{"compound": "wurtzite aluminium nitride", "space_group": "P63mc, no. 186", "system": "defect pair of N-site S and Al-site Sc, charge 0, spin 1/2, about Cs symmetry, nucleus: Al with 3 N at 1.85 to 1.87 Å and 1 S at 2.19 Å, 3.8 Å from the atom with the most spin", "method": "r2SCAN on HSE06 geometries", "quadrupole coupling constant C_Q(²⁷Al) [MHz]": 8.99, "spin density integrated over the atom's Voronoi cell [electrons]": 0.027}